Calculated properties

| crystal | space group | functional | absolute value of the spin moment μ$_S$ at the Np site (SOC included) [μ_B] | total spin moment M$_{spin}$ with spin–orbit coupling (SOC) [μB per formula unit] |
|---|---|---|---|---|
| Np$_2$SnF$_{11}$ (neptunium tin fluoride) | Ibam, #72 | r²SCAN+U | 2.83 | 6.73 |